DFT results

Compound & Space group & Case & Theory & Remark & Result \\
\hline
HfO2 & Pca21 & Ti on Hf's site next to interstitial H, charge 0, C1 symmetry, local vibrational mode: the 3rd highest of 3, a bend or wag of H across its bond to O & DFT-r2SCAN & may lie within the host's longitudinal optical band & KE(defect H)/KE(mode) 0.68; fractional contribution to the kinetic energy of the mode from one oxygen atom located 0.97 Å from the defect hydrogen 0.07 \\
wurtzite GaN & P63mc & Ca on Ga's site next to interstitial F, charge -1, C1 symmetry, local vibrational mode: the highest of 9, mostly of atoms other than the defect's F & DFT-r2SCAN & - & fractional contribution to the kinetic energy of the mode from one nitrogen atom located 2.36 Å from the defect fluorine 0.85; KE(defect F)/KE(mode) 0.04 \\
4H-silicon carbide & P6_3mc & complex of a phosphorus-for-silicon substitution and a silicon monovacancy (PSi–VSi), 4H polytype, charge -3, Cs symmetry, local vibrational mode: the 3rd highest of 3 found about its light atoms, mostly of atoms other than the defect's P, in a phonon gap & DFT-r2SCAN & the defect has a further local mode, which wasn't calculated & higher of the kinetic energy distribution (KED) fractions for the 2 carbon atoms 1.85 Å from the defect's phosphorus 0.51; kinetic energy distribution (KED) fraction for one carbon atom 1.84 Å from the defect's phosphorus 0.08; squared amplitude of the normalised mass-weighted eigenvector on a C atom 1.85 Å from the defect P, smaller of 2 such values 0.07; fraction of the mode's kinetic energy on a nearby C atom 0.04 \\
zinc-blende GaP & F-43m & interstitial P, charge -1, C2 symmetry, local vibrational mode: the 3rd highest of 4 found about its light atoms, in a phonon gap & DFT-r2SCAN & - & fraction of the mode's kinetic energy on one P atom 2.12 Å from the defect P atom 0.28; KE(defect P)/KE(mode) 0.25; fractional contribution of a nearby gallium atom to the kinetic energy of the mode (greater of 2 such contributions) 0.10; kinetic energy distribution (KED) fraction for one gallium atom 2.29 Å from the defect's phosphorus 0.09; fractional contribution of a nearby gallium atom to the kinetic energy of the mode (lesser of 2 such contributions) 0.06; kinetic energy distribution (KED) fraction for one gallium atom 2.24 Å from the defect's phosphorus 0.05 \\
α-quartz germanium dioxide & - & complex of a phosphorus-for-germanium substitution and an oxygen monovacancy (PGe–VO), charge -1, C1 symmetry, local vibrational mode: the 2nd highest of 7, mainly a stretch of O-P & DFT-r2SCAN & - & fractional contribution to the kinetic energy of the mode from one oxygen atom located 1.55 Å from the defect phosphorus 0.65; KE(defect P)/KE(mode) 0.19; fractional contribution to the kinetic energy of the mode from one oxygen atom located 1.48 Å from the defect phosphorus 0.04 \\
zinc-blende GaAs & F-43m & B on Ga's site next to a vacancy of As, charge +1, Cs symmetry, local vibrational mode: the highest of 3 & DFT-r2SCAN & - & KE(defect B)/KE(mode) 0.93; kinetic energy distribution (KED) fraction for the more strongly contributing of 2 As atoms located 2.06 Å from the defect B 0.03; fractional contribution to the mode's kinetic energy from the smaller contributor of 2 arsenic atoms 2.06 Å from the defect's boron 0.03; displacement angle θ relative to ⟨110⟩ (defect B) 0 degrees \\
indium phosphide & - & phosphorus-on-indium antisite defect (PIn), charge +1, Td symmetry, local vibrational mode: the highest of 4, mostly of atoms other than the defect's P, 2-fold degenerate, in a phonon gap & DFT-r2SCAN & the structure changed as it relaxed; the cell may be too small & highest proportion of the mode's vibrational kinetic energy localised on any one of the 3 P neighbours 2.35 Å from the P of the defect 0.18; weight in the mode's kinetic energy distribution (KED) of a single P at 2.35 Å from the defect P, 2nd highest of 3 such atoms 0.17; fraction of the mode's kinetic energy on one P atom 2.36 Å from the defect P atom 0.14; fraction of the mode's kinetic energy on one P atom 2.35 Å from the defect P (3rd largest among 3 such atoms) 0.12 \\
HfZrO4 & Pc & Si on Hf's site next to Si on Hf's site, polar orthorhombic phase, Hf and Zr in alternate (001) planes, charge 0, C1 symmetry, local vibrational mode: the 2nd highest of 3 found about its light atoms, mainly a stretch of O-Si & DFT-r2SCAN & may lie within the host's longitudinal optical band & fractional contribution to the kinetic energy of the mode from one oxygen atom located 1.70 Å from the defect silicon 0.24; fractional contribution to the mode's kinetic energy from the defect silicon atom whose nearest oxygen neighbour is closer 0.12; fractional contribution to the kinetic energy of the mode from one oxygen atom located 1.77 Å from the defect silicon 0.10; fractional contribution to the kinetic energy of the mode from one oxygen atom located 1.86 Å from the defect silicon 0.06; fraction of the mode's kinetic energy on a nearby O atom 0.04; kinetic energy distribution (KED) fraction for the more strongly contributing of 2 O atoms located 1.71 Å from the defect Si 0.02 \\